Calculated properties

According to LDA, rhombohedral BiNbLi2O6 (space group No. 146) (+1% uniaxial strain along [0001]) has a ⟨ε_⊥⟩ of -0.096 %.

At the optB88-vdW level, rhombohedral AgSbSn2O6 (space group No. 146) (remark: doubtful: it relaxed to a cell whose proportions differ from the given one's by over 8%) shows a formation energy per atom of -1.35 eV per atom.

According to PBEsol, tetragonal BiMn2SrO6 (space group No. 107) (-2.4% uniaxial strain along [100]) has an average DOS within approximately ±0.2 eV of the Fermi level of 0.129 states/eV per atom, a spin polarization ratio near the Fermi energy of 83.26 %, a largest local magnetic moment (spin contribution) of 2.769 Bohr magnetons, an E_strain of 4.990 meV per atom and a longitudinal stress in uniaxial tension (+) or compression (−) of -6.016 GPa.

At the PBEsol level, a free-standing 2D crystal of In2SeS shows a formation energy per atom of -0.49 eV per atom.

At the LAK level, rhombohedral CoRuV2Si2 (space group No. 166) (-1.5% biaxial strain in the (0001) plane, other dimensions held) shows an average DOS within approximately ±0.2 eV of the Fermi level of 0.816 states/eV per atom.

At the AM05 level, TiCoNi2Al2 (space group Amm2) shows a formation energy per atom of -0.57 eV per atom.

According to PBE, tetragonal WTiO5 (space group No. 107) (remark: doubtful) has a hole conductivity effective mass (directional harmonic mean) of 1.421 m_0.

At the PW91 level, orthorhombic SnNi2Au (space group No. 38) shows a formation energy per atom of 0.04 eV per atom.

At the PBEsol level, monoclinic Zn4GeS6 (space group No. 9) shows a conduction-band effective mass of 0.27 m_0.

According to LDA, monoclinic PtCo2Fe (space group No. 10) has a magnetization M of 1.54 μB/atom.

At the PBE0@PBE level, Bi2O2Se (space group I4/mmm) shows a calculated E_g of 1.82 eV.

According to PBE, a free-standing 2D crystal of Zr2TiS6 (+2.4% uniaxial strain in its plane, at right angles to a shortest lattice vector, other dimensions held) has a CBM depth below vacuum of 5.54 eV.

At the PBE level, monoclinic SnTi2TaSe8 (space group No. 10) (at 4 GPa) shows a calculated E_g of 0.00 eV.

At the LDA level, a free-standing 2D crystal of Zr2SSe2Te (+1% biaxial strain in its plane) (remark: doubtful) shows an average DOS within approximately ±0.2 eV of the Fermi level of 0.113 states/eV per atom.

At the PET-MAD-S 1.6 (machine-learned potential) level, Si7C4Ge3 (space group R3m) (-2.25% biaxial strain in the (0001) plane) shows a volume of 13.8 Å^3/atom.

According to PBEsol, hexagonal NbTiN2 (space group No. 187) (at 4 GPa) has an average DOS within approximately ±0.2 eV of the Fermi level of 0.447 states/eV per atom and an average Fermi velocity of 3.805 10⁵ m/s.

According to GW (G0W0@PBEsol), tetragonal NiPt2Ti3Ge3 (space group No. 119) (+2.4% biaxial strain in the (001) plane) has a calculated E_g of 0.84 eV.

According to PBEsol, tetragonal TaTiPb2O6 (space group No. 123) (on the lattice of Pb2HfTaO6) has an average DOS within approximately ±0.2 eV of the Fermi level of 0.322 states/eV per atom, a spin polarization ratio near the Fermi energy of 26.34 % and a largest local magnetic moment (spin contribution) of 0.446 Bohr magnetons.

At the PBEsol level, rhombohedral Al2Sc2YN5 (space group No. 166) shows a hole conductivity effective mass (directional harmonic mean) of 0.434 m_0.

At the PBEsol level, monoclinic GaFe2P (space group No. 4) (+3% biaxial strain in the (001) plane) shows an a of 4.639 Å, a lattice parameter b of 4.624 Å, a c-axis length of 4.398 Å, a mass per unit volume of 7.492 g/cm^3, an avg. NN distance r_NN of 2.246 Å and a d_min(Ga–first shell) of 2.386 Å.

According to r²SCAN, hexagonal NbLiO2 (space group No. 194) (at 3 GPa) has a hole conductivity effective mass (directional harmonic mean) of 0.652 m_0.

According to PBE, CrMnTe2 (space group P-3m1) has a volume of 22.6 Å^3/atom.

At the PBEsol level, rhombohedral MgPbSeTe (space group No. 160) (at 2 GPa) shows a volume of 25.9 Å^3/atom.

At the LDA level, hexagonal NbCoS4 (space group No. 187) (remark: doubtful: it includes the strain energy of another functional's geometry) shows a formation energy per atom of -0.81 eV per atom.